Calculated properties

[DFT (r2SCAN)] tetragonal Fe2AlGe (space group I4/mmm): E(lowest collinear) − E(spin spiral) = 0.0 meV per magnetic atom, twist rate of the spin spiral = 0 ° per nm, angle away from parallel or antiparallel alignment for the spiral's nearest rotating spins = 0.00 deg, relative reduction in the energy cost of a spin twist due to competing magnetic couplings = 65 %
[hybrid DFT (HSE06)] Na2MnCr2Se6 (space group C2/m): calculated band gap Eg = 0.30 eV
[DFT (r2SCAN)] orthorhombic YCuS2 (space group Pnma), (0 1 1) slab (remark: perhaps lowered by a distortion): γ_surf = 0.56 J m-2
[DFT (PBEsol)] CrCoAl2 (space group P4/mmm), (101) surface: γ_surf = 2.21 J m-2